Within vdW-DF-cx, Li2Ga2SeTe3 (C2) is found to have a formation energy per atom of -0.67 eV/atom.
SrLi2S2 (P-3m1) was studied in r2SCAN+rVV10, where its harmonic average of the effective mass of holes over crystal directions equals 0.662 m₀.
Nb2CrZn (P4/mmm, #123) (constrained to the Nb2MoZn lattice) was studied in r2SCAN meta-GGA, where its nearest-neighbor distance averaged over all atoms equals 2.755 Å and its mean bond length between the Cr site and its 14 nearest neighbours equals 2.935 Å.
ordered VSeBr0.75Cl0.25 (Cm, #8) was studied in r2SCAN+D3(BJ), where its harmonic average of the effective mass of holes over crystal directions equals 1.330 m₀, its modulus of rigidity (Hill average) equals 20.61 GPa, its Young's modulus E in the Hill approximation equals 50.93 GPa, its highest Gamma-point phonon wavenumber of the calculated cell equals 336.1 1/cm, its largest atomic spin magnetic moment equals 1.967 Bohr magnetons and its VRH Poisson's ratio equals 0.236.